H_i near the interface of Al₀.₂₅Ga₀.₇₅As grown pseudomorphically on GaAs(001), 0.1 Å into the GaAs from interface 1, bonded to 1 As + 1 Ga at charge +1, bonded to 1 Ga at charge -1 / TASK (remark: one site in one model; a metastable level in HSE06; the same calculation in HSE06 missed its lab check) / energy of the +1/0 transition level relative to the valence-band edge of GaAs 1.19 eV / energy of the 0/-1 transition level relative to the valence-band edge of GaAs 0.36 eV